RPBE run on Sb substituting for Si at the Σ5 (310)[001] symmetric tilt grain boundary in fluorite NiSi2, one solute atom per 0.92 nm² (remark: not checked against measurements) finished: E_seg at the most stable segregation site, relative to a substitutional site in bulk NiSi2 (negative if bound) = -1.08 eV